First-principles data

| Crystal | Symmetry | System | Method | Remark | Result |
|---|---|---|---|---|---|
| aqueous conversion of [SrF(H2O)7]⁺ (distorted square antiprismatic, singlet) to [SrF(H2O)6]⁺ (pentagonal bipyramidal, singlet) | - | balanced by liquid water | LC-ωPBE-D3(BJ)/SMD//B3LYP-D4 with no outer waters | not checked against measurements | Gibbs energy change under standard-state conditions at 25 °C 6.7 kJ mol⁻¹ |
| fluorinated (-111) facet of m-ZrO2 carrying 18.0 F per square nanometre | - | reaction Zr* + 4 F* + 2 SiBr4(g) → Zr vacancy + ZrF2Br2(g) + 2 SiFBr3(g) at a top Zr atom (originally bonded to already come out onto the surface, 6.4 Å from its site, and has 6 F), in a rebuilt form of the surface, 1.33 nm² cell | ωB97M-V//r2SCAN+rVV10 | r2SCAN+rVV10 missed its lab check on which materials etch; the surface has many rebuilt forms, and lower ones may exist; the surface is metastable, as it has a lower form | energy of the overall reaction per atom removed 1.89 eV |
| [Au(H2O)4]³⁺ in aqueous solution | - | square planar, singlet | ωB97M-V/SMD//B3LYP-D4 with no outer waters | - | Au IAO atomic charge 1.64 e; mean net charge per inner-sphere water molecule in the intrinsic atomic orbital basis 0.34 e; most positive IAO partial charge among the hydrogen atoms 0.486 e |
| monoclinic ZrO2 | - | Cr substitutional on Zr, net spin 0 μB at charge +2 and 1 μB at charge +1 | HISS | the same atoms are lower as another defect; the spin is unsure; a lower electronic state was found; the host also self-traps holes; such values missed their lab check | vertical valence-band-to-defect transition energy, initial charge +2 1.84 eV |
| amorphous HfO2 with 6.7 OH per nm² | - | inhibitor layer of pyridine (bound by pyridine → pyridine*), 1.19 nm² cell, 0.8 molecules per nm² | transition-state theory on r2SCAN+rVV10 | this method missed its lab check on layers' densities and losses; one patch of a glass that a learned potential made; this layer may not form | base-10 logarithm of the rate constant for desorption of the intact molecule in s⁻¹ at 150 °C 2.2; base-10 logarithm of the rate constant for desorption of the intact molecule in s⁻¹ at 250 °C 5.1; base-10 logarithm of the rate constant for desorption of the intact molecule in s⁻¹ at 350 °C 7.0; base-10 logarithm of the rate constant for desorption of the intact molecule in s⁻¹ at 450 °C 8.3 |
| dissociative ionization of gaseous ZnClI into ZnCl + I⁺ + 2 e⁻ by electron impact | - | - | PBE0-D3(BJ)//ωB97X-D3(BJ) | not checked against measurements | thermochemical threshold at 0 K 13.60 eV |
| wurtzite GaN | P63mc | O on N's site next to a vacancy of Ga, charge 0, spin 1, about Cs symmetry, nucleus: O with 3 Ga at 1.90 to 1.91 Å, part of the defect, 3.61 Å from the atom with the most spin | PBEsol on HSE06 geometries | the ground state is unsure | isotropic ¹⁷O hyperfine constant A_iso 0.68 MHz; ¹⁷O dipolar hyperfine coupling T (A∥ = a_iso + 2T) -0.17 MHz; oxygen-17 quadrupole coupling constant (QCC) 5.75 MHz; spin density integrated over the atom's Voronoi cell 0.003 electrons |
| clean Ru(0001) | - | reaction MoCl5 → MoCl4* + Cl* at a full inhibitor layer of aniline (bound by aniline → C6H6N* + ½ H2; 1.9 per nm²), less one molecule per cell,, 1.57 nm² cell | optB88-vdW//r2SCAN+rVV10 | not checked against measurements; its electronic state is in doubt; other bonds change too | energy of the adsorbed products relative to the separated reactants -5.84 eV |